Simulation summary

DD-RSH-CAM predicts that gallium at a substitutional site (GaC) in cubic carbon in No. 227 (remark: this method missed its lab check) has a highest stable charge q of 1 e and a lowest stable charge state q of -1 e.

DD-RSH-CAM gives a chlorine atom occupying an arsenic lattice site (ClAs) in cubic ordered In$_{0.75}$Al$_{0.25}$As in No. 215 (atomically ordered alloy) a highest stable charge q of 2 e and a lowest stable charge state q of 0.00 e.

r²SCAN with HSE06 band edges gives a calcium atom occupying a silicon lattice site (CaSi) in 3C-silicon carbide in No. 216 a highest stable charge q of 1 e.

r²SCAN with HSE06 band edges gives Zr on Ga's site in ZnInGaO4 in R3m (remark: a further charge may be stable; this method missed its lab check) a highest stable charge q of 1 e and a lowest stable charge state q of 0.00 e.

DD-RSH-CAM gives a copper atom occupying a silicon lattice site (CuSi) in alpha-quartz silica in No. 154 (remark: the carriers may be the host's own; a charge may not be stable; this method missed its lab check) a highest stable charge q of 1 e.

DD-RSH-CAM predicts that B on O's site in ZrO2 in P42/nmc has a highest stable charge q of 5 e and a lowest stable charge state q of -3 e.

DD-RSH-CAM gives Ge on Ti's site in rutile TiO2 in P42/mnm a highest stable charge q of 2 e and a lowest stable charge state q of 0.00 e.

r²SCAN with HSE06 band edges predicts that a molybdenum atom occupying an aluminum lattice site (MoAl) in monoclinic ordered Sc$_{0.125}$Al$_{0.875}$N in No. 8 (ordered alloy, Wyckoff position 2a, coordinated by 4 N at an average distance of 1.91 Å) has a highest stable charge q of 3 e.

DD-RSH-CAM gives interstitial Cl in B-Nb2O5 in C2/c (remark: a lower state may be missing; a further charge may be stable; this method missed its lab check) a highest stable charge q of 5 e and a lowest stable charge state q of -1 e.

DD-RSH-CAM predicts that the zinc interstitial (Zn$_{i}$) in α-silicon nitride (remark: a lower state may be missing; a further charge may be stable; this method missed its lab check) has a highest stable charge q of 2 e.

r²SCAN+rVV10 with HSE06 band edges predicts that the aluminum interstitial (Al$_{i}$) in cubic ordered InAs$_{0.25}$P$_{0.75}$ in No. 215 (atomically ordered alloy) (remark: a further charge may be stable; a lower state may be missing) has a highest stable charge q of 3 e and a lowest stable charge state q of 0.00 e.

DD-RSH-CAM gives the tantalum interstitial (Ta$_{i}$) in A-lanthanum oxide (remark: a lower state may be missing; a further charge may be stable; this method missed its lab check) a highest stable charge q of 5 e and a lowest stable charge state q of 0.00 e.

DD-RSH-CAM gives Ta on In's site in bixbyite In2O3 in Ia-3 (on the 24d site with 6 O neighbours at a mean 2.19 Å) (remark: a further charge may be stable) a highest stable charge q of 2 e and a lowest stable charge state q of 0.00 e.

r²SCAN with HSE06 band edges gives a carbon atom occupying an oxygen lattice site (CO) in rhombohedral ordered PbZr$_{0.5}$Ti$_{0.5}$O$_3$ in No. 160 (occupying Wyckoff position 9b, surrounded by 1 zirconium, 1 titanium and 1 lead atoms at 2.19 Å on average) (remark: a further charge may be stable) a highest stable charge q of 6 e and a lowest stable charge state q of -2 e.

r²SCAN+rVV10 with HSE06 band edges gives a nickel atom occupying an indium lattice site (NiIn) in zincblende indium phosphide (remark: this method missed its lab check) a highest stable charge q of 0.00 e and a lowest stable charge state q of -1 e.

r²SCAN+rVV10 with HSE06 band edges gives Ti on W's site in 2H-WS2 in P63/mmc (remark: this method missed its lab check) a highest stable charge q of 0.00 e and a lowest stable charge state q of -2 e.

HSE06 gives boron at a substitutional site (BSi) in diamond cubic silicon (remark: not checked against measurements) a highest stable charge q of 0.00 e and a lowest stable charge state q of -1 e.

r²SCAN with HSE06 band edges predicts that a chlorine atom occupying an oxygen lattice site (ClO) in ordered inverse spinel zinc orthostannate in No. 91 (8d lattice site, coordination shell of 3 zinc and 1 tin atoms, mean neighbour distance 2.04 Å) (remark: a further charge may be stable; this method missed its lab check) has a highest stable charge q of 1 e and a lowest stable charge state q of 0.00 e.

r²SCAN with HSE06 band edges predicts that a phosphorus atom occupying a beryllium lattice site (PBe) in wurtzite beryllium oxide in No. 186 has a highest stable charge q of 3 e and a lowest stable charge state q of -3 e.

DD-RSH-CAM gives a tantalum atom occupying a cadmium lattice site (TaCd) in wurtzite cadmium sulfide in No. 186 (remark: a further charge may be stable) a highest stable charge q of 3 e and a lowest stable charge state q of 0.00 e.

r²SCAN+rVV10 with HSE06 band edges gives Co on Ga's site in zinc-blende GaSb in F-43m (remark: a further charge may be stable; this method missed its lab check) a highest stable charge q of 0.00 e and a lowest stable charge state q of -1 e.

DD-RSH-CAM predicts that interstitial Si in zinc-blende InSb in F-43m (remark: a lower state may be missing; this method missed its lab check) has a highest stable charge q of 2 e and a lowest stable charge state q of 0.00 e.

r²SCAN with HSE06 band edges gives S on C's site in B4C in Cm (on the 2a site with 6 B neighbours at a mean 1.74 Å) a highest stable charge q of 2 e and a lowest stable charge state q of -2 e.

HSE06 gives a copper atom occupying a cadmium lattice site (CuCd) in zincblende cadmium telluride in No. 216 (remark: a further charge may be stable; this method missed its lab check) a highest stable charge q of 0.00 e and a lowest stable charge state q of -1 e.

r²SCAN+rVV10 with HSE06 band edges predicts that B on Mo's site in 2H-MoS2 in P63/mmc (remark: this method missed its lab check) has a highest stable charge q of 0.00 e and a lowest stable charge state q of -2 e.

DD-RSH-CAM gives Sn on Mg's site in rutile MgF2 in P42/mnm a highest stable charge q of 2 e and a lowest stable charge state q of -2 e.

HSE06 predicts that interstitial Na in Al7BN8 in Cm (an ordered alloy) (remark: a lower state may be missing; the carriers may be the host's own; a further charge may be stable; this method missed its lab check) has a highest stable charge q of 1 e and a lowest stable charge state q of 0.00 e.

DD-RSH-CAM gives interstitial Pt in wurtzite GaN in P63mc (remark: a lower state may be missing; a further charge may be stable; this method missed its lab check) a highest stable charge q of 4 e and a lowest stable charge state q of 0.00 e.

DD-RSH-CAM gives Mg on Hf's site in HfO2 in P42/nmc a highest stable charge q of 2 e and a lowest stable charge state q of -2 e.

DD-RSH-CAM predicts that the nitrogen interstitial (N$_{i}$) in orthorhombic ordered Hf$_{0.5}$Zr$_{0.5}$O$_2$ in No. 65 (remark: a lower state may be missing; a further charge may be stable; this method missed its lab check) has a highest stable charge q of 3 e and a lowest stable charge state q of -3 e.

HSE06 predicts that a copper atom occupying a lithium lattice site (CuLi) in ferroelectric lithium niobate in No. 161 (remark: a charge may not be stable; the carriers may be the host's own; a further charge may be stable; this method missed its lab check) has a highest stable charge q of 4 e.

r²SCAN with HSE06 band edges predicts that an yttrium atom occupying a copper lattice site (YCu) in cubic cuprous oxide in No. 224 (remark: a further charge may be stable) has a highest stable charge q of 2 e and a lowest stable charge state q of 1 e.